When a bilayer of ZrSSe (S-Zr-Se from the bottom) on ZrSSe (Se-Zr-S from the bottom) in AcB CaB stacking (sites labeled bottom to top, uppercase for anions and lowercase for cations) is calculated with LDA (remark: not checked against measurements), the vertical distance between the nearest atomic planes of adjacent layers is 2.863 Å, the ΔV (top vacuum − bottom vacuum) is -31.3 mV, the wavenumber of the rigid-layer shear mode is 13.6 1/cm, the layer-breathing mode (LBM) frequency for rigid layers is 36.3 1/cm and the change in average atomic-site electrostatic potential from the bottom layer to the top layer is -22.5 mV. We ran HSE06 on a pair made of a Ga-site vacancy and an In atom occupying a Ga lattice site in wurtzite GaN (μ_tot(q = +1) = 2 μB, μ_tot(q = 0) = 3 μB) (remark: the same atoms are lower as another defect; may be a broken-symmetry spin state; the spin is unsure) and found that its ε(0/+) − Ev is 0.67 eV and its Ec − ε(0/+) is 2.54 eV. We ran r2SCAN ΔSCF on an In atom (with a share of the trapped electrons; neighbours O at 2.10, 2.19, 2.21, 2.34 and 2.50 Å; nearest metal In at 2.74 Å; 2.72 Å from the defect) at interstitial H (charge -1; as a hydroxyl; nearest metals In at 2.6 Å, In at 2.7 Å, In at 2.7 Å, In at 3.0 Å and In at 3.1 Å) in amorphous In-Ga-Zn oxide (In:Ga:Zn = 4:1:1) (remark: not checked against measurements; a learned potential made the glass; it may ionize in a larger cell; metals trap two of the electrons, and in HSE06 such forms are almost never as stable as charge +1; without the cell's charged background, about 0.2 eV higher per unit of positive charge) and found that its In 3d BE shift vs. mean In BE of the defect-free film is -0.40 eV. When [CH3][N]1[SiH]2[N]([CH3])[C]12[CH3] adsorbed on Ni/Si-terminated NiSi(010) (axes b < a < c) is calculated with RPBE//rev-vdW-DF2 (remark: the same calculation in rev-vdW-DF2 missed its lab check on binding energies; a pose with a barely broken bond is lower; some starts fell apart, so it may be short-lived), the harmonic Gibbs free energy of adsorption at 10 Pa and 200 °C is 0.17 eV, the harmonic Gibbs free energy of adsorption at 10 Pa and 300 °C is 0.52 eV and the harmonic Gibbs free energy of adsorption at 10 Pa and 400 °C is 0.87 eV. When a pair made of a Li atom occupying a Ga lattice site and a C atom occupying an O lattice site in beta-Ga2O3 (space group No. 12) (charge +1, spin 1/2, on the Ga site with 6 O at a mean 2.00 Å and the O site with 4 Ga at a mean 2.01 Å, about Cs symmetry, nucleus: O with 3 Ga at 1.83 to 1.88 Å, 2.62 Å from the atom with the most spin) is calculated with HSE06 (remark: this charge is never the stable one), the principal component of A(¹⁷O) with the smallest absolute value is -23.5 MHz, the intermediate-magnitude principal value of the ¹⁷O hyperfine tensor is -23.6 MHz, the largest-magnitude principal value of the ¹⁷O hyperfine tensor is -42.0 MHz and the core spin-polarisation contribution to A_iso(¹⁷O) is 4.53 MHz. When a loss peak (mostly the bend of OH bonded to Hf and Si) in the infrared difference spectrum (after less before, reacting groups only, field normal to the surface, 20 cm-1 line width) of the step O-HfI3* + H2S → O-HfI2(SH)* + HI (earlier: HfI4 binds at O-H and loses I as HI) on hydroxylated (101) face of α-cristobalite SiO2 with 4.9 OH nm⁻² present as single silanols (cell area 1.6 nm²) is calculated with r2SCAN+rVV10 (remark: not checked against measurements; the product may have lower forms), the IIR lost per cell (one line of equal height) is 100 km/mol. When an Ir atom occupying a Ti lattice site in tetragonal TiSrO3 (space group No. 140) (μ_tot(q = +1) = 2 μB, μ_tot(q = 0) = 1 μB) is calculated with r²SCAN (remark: depends on the cell's size; may include a distortion of the host itself), the generalised configuration coordinate offset ΔQ between the +1 and 0 charge states is 1.44 amu^½ Å and the maximum ionic displacement between the +1 and 0 charge states is 0.07 Å. We ran r2SCAN on HSE06 geometries on a pair made of an O-site vacancy and a Sr atom occupying a Hf lattice site in ZrHfO4 (space group No. 7) (polar orthorhombic phase, Hf and Zr in alternate (001) planes, charge +1, spin 1/2, on the O site with 2 Hf and 1 Zr at a mean 2.11 Å, about C1 symmetry, nucleus: Zr with 7 O at 2.06 to 2.29 Å, 2.09 Å from the atom with the most spin) (remark: this charge is never the stable one; the isotropic part is numerically unsure by about 3 MHz; the isotropic part lacks core polarization; in a test radical the isotropic part was over 25% off the all-electron value) and found that its ⁹¹Zr Fermi contact term A_iso is 11.5 MHz. When *SiHBr3 → *SiBr3 + *H on Mo5Si3(110) (Si-terminated) is calculated with harmonic transition-state theory on r2SCAN+rVV10//rev-vdW-DF2 (remark: the same calculation in rev-vdW-DF2 missed its lab check on barriers; the saddle is mainly another motion than the bond's breaking), the log10 of the forward rate constant in s⁻¹ at 200 °C is 11.8, the log10 of the forward rate constant in s⁻¹ at 300 °C is 11.9, the log10 of the forward rate constant in s⁻¹ at 400 °C is 12.0, the lg(k_rev/s⁻¹) at 300 °C, site-normalised, unit coverages is 1.6 and the log10 γ at 300 °C, γ = reaction probability per gas-surface collision is -0.5. When a pair made of a Mg atom occupying a Si lattice site and a Mg atom occupying a Si lattice site in 4H-SiC (4H polytype, charge 0, spin 2, on the hexagonal site of Si and the quasi-cubic site of Si, about C1 symmetry, nucleus: Mg with 4 C at 2.06 to 2.13 Å, part of the defect, 2.06 Å from the atom with the most spin) is calculated with r2SCAN on HSE06 geometries (remark: a state with opposed spins is lower; the ground state is unsure; the isotropic part lacks core polarization), the A_iso(²⁵Mg) is 3.13 MHz and the anisotropic ²⁵Mg hyperfine coupling constant b (A∥ = a + 2b) is 0.59 MHz. When CH3C-covered Al-terminated Ni2Al3(10-11) (surface cell area 1.21 nm²) is calculated with r2SCAN+rVV10//rev-vdW-DF2 (remark: not checked against measurements; the surface itself rearranges), the E_f per adsorbate at 9.1 nm⁻² (average, referenced to CH4(g) and H2(g)) is 2.33 eV. We ran HSE06-D3(BJ)//r2SCAN+rVV10 on the etch step (*N)2(*NH)SiCl + HF(g) + H2O(g) → (*N)2SiClF···*NH2 + H2O(g) (HF adding across the Si-N back bond (to *NH), with H2O as the proton's relay) on β-Si3N4(0001) with surface group densities of 6.0 nm⁻² for NH2 and 6.0 nm⁻² for NH (1.50 nm² surface cell) (remark: not checked against measurements; other bonds change too) and found that its net energy change from isolated reactants to isolated products is -0.95 eV. We ran PBEsol on the band of the Mo-O stretch of O bonded to Mo (one mode per cell) at the reacting site after the step MoO2Cl2 → MoO2Cl* + Cl* on Ru(0001) with hcp-site O at one-quarter-monolayer coverage in a (2×2) arrangement (cell area 1.0 nm²) (remark: the product may have lower forms) and found that its mean bond length ⟨r⟩ of the stretching bonds is 1.695 Å. We ran RPBE on r2SCAN geometries on a Re atom occupying a W lattice site in WN (space group No. 221) (chemical potentials bounded by the elemental phases or spontaneous vacancy formation, competing compounds not considered) (remark: not checked against measurements) and found that its solution energy of Re under W-rich conditions, relative to bulk Re is 0.72 eV and its solution energy of Re under N-rich conditions, relative to bulk Re is 0.25 eV. When the reaction C2H5* + H* → C2H6(g) (recombinative desorption) at two bonded surface atoms (Al-C2H5 and As-H) on otherwise uncovered (110) surface of AlAs (1.36 nm² surface cell) is calculated with r2SCAN+rVV10 (remark: not checked against measurements), the energy of reaction to the separated products is 0.02 eV, the ΔE(ads. products), pre-desorption reaction energy is -0.29 eV and the E_des (product) is 0.31 eV. When the reaction La(tfac)2* + Cl* → La vacancy + LaCl(tfac)2(g) (tfac = trifluoroacetylacetonate) at a top La atom (originally bonded to 8 Cl) on LaCl3(10-10) (1.96 nm² cell) is calculated with rev-vdW-DF2//r2SCAN+rVV10 (remark: not checked against measurements), the E_des of the etch product is 3.94 eV. When rock salt AlN with B on 4.17% of the cation sites and Y on 4.17% of the cation sites (stress-free, one quasi-random Al44B2Y2N48 cell) is calculated with r²SCAN (remark: the same calculation in r2SCAN+rVV10 missed its lab check), the total energy difference with respect to the wurtzite phase is 389.5 meV per formula unit. When dissolved La in Ta2C (space group P-3m1) (rich limits set by the pure elements or spontaneous vacancies, ignoring other compounds) is calculated with r²SCAN (remark: this method missed its lab check), the Q (V_Ta mechanism, equilibrium, Ta-rich, from the most stable site) is 7.52 eV and the Q (V_Ta mechanism, equilibrium, C-rich, from the most stable site) is 6.42 eV. We ran r²SCAN on a Ga atom (bonded to 4 O; 3.50 Å from the defect) at an O vacancy holding two H (charge 0; as two H on metals; the missing O was bonded to 2 Ga and 1 Zn; nearest metals Ga at 1.8 Å, Ga at 2.4 Å, Zn at 2.6 Å, Ga at 3.0 Å and Ga at 3.6 Å) in a-In–Ga–Zn–O with cation ratio In:Ga:Zn = 1:4:1 (remark: such values missed their lab check; a learned potential made the glass; includes a lasting rearrangement of the glass) and found that its ⁷¹Ga C_Q is 9.2 MHz and its quadrupolar asymmetry parameter ηQ is 0.35. When the aqueous cleavage of the Si-H bond of Si-H at a corner of a ten-atom cage cut from silicon and capped with H, as on a (111) face (a cluster model of silicon) by water (helped by H3PO4) (explicit solvation by 3 further H2O, 1 mol dm⁻³ etchant, by an associative mechanism) is calculated with ωB97M-V/C-PCM//B3LYP-D4 (remark: this method missed its lab check), the ΔG(separated reactants → reactant complex) at 25 °C is 36.3 kJ/mol, the Gibbs free energy of the intermediate (adduct) relative to the separated reactants at 25 °C is 161.8 kJ/mol, the Gibbs free energy of TS2 (Si–H cleavage and 2 H transfers) relative to the separated reactants at 25 °C is 172.7 kJ/mol and the ΔG of the product complex vs. separated reactants (25 °C) is -14.9 kJ/mol. When wz-ZnO with a cation-site Cd concentration of 25% ((0001) film, equibiaxial strain -1%, one SQS realization (Zn36Cd12O48), lowest unconstrained path found for polarization switching in 48 f.u.) is calculated with r2SCAN+rVV10, the volume per cation site (TS) is 25.48 Å³, the c/a (TS) is 1.658 and the computed bandgap (at the transition state) is 0.74 eV. We ran harmonic transition-state theory on rev-vdW-DF2 on the reaction Rh(Me-amd)(CO)2* → Rh(Me-amd)(CO)* + CO* on Rh(111) precovered with 23.5 B per nm² (1.57 nm² cell, Me-amd: N,N'-dimethylacetamidinate) (remark: this method missed its lab check on clean surfaces' barriers; the surface itself rearranges; an adsorbed state may be short-lived; the layer has a lower arrangement that the search missed; the search may have missed a lower arrangement of the layer; may be too fast, as any rise to the separated fragments isn't counted) and found that its log10 of the forward rate constant in s⁻¹ at 200 °C is 2.1, its log10 of the forward rate constant in s⁻¹ at 300 °C is 4.6 and its log10 of the forward rate constant in s⁻¹ at 400 °C is 6.4. When an O atom (bonded to 4 In; 3.12 Å from the defect) at an O vacancy holding two H (charge 0; as two H on metals; the missing O was bonded to 4 In; nearest metals In at 2.1 Å, In at 2.2 Å, In at 2.4 Å, In at 2.9 Å and In at 3.9 Å) in In2O3 (amorphous) is calculated with r²SCAN (remark: not checked against measurements; a learned potential made the glass; with the core hole its sign may differ), the initial-state chemical shift of the O 1s binding energy from its mean in the defect-free film is -0.13 eV and the defect-induced initial-state shift in the O 1s binding energy of the same atom is 0.21 eV. We ran r2SCAN on r2SCAN+rVV10 geometries on a C atom (in C2H4O2; bonded to 2 O and C, and to Si of the surface) of reacted acetic acid (inserted into a surface Si-Si bond) on bare 2×2 adatom–rest-atom reconstructed (111) face of Si (surface coverage 0.65 nm⁻²) (remark: the real surface's full reconstruction is left out; other products may be lower) and found that its atoms-in-molecules (AIM) charge on C in the ground state is 0.47 e, its net Bader charge of the core-ionized carbon atom, core-hole charge included is -0.26 e and its screening electrons gained by the adsorbate with the core hole (Bader count, which overstates charge transfer) is 0.45.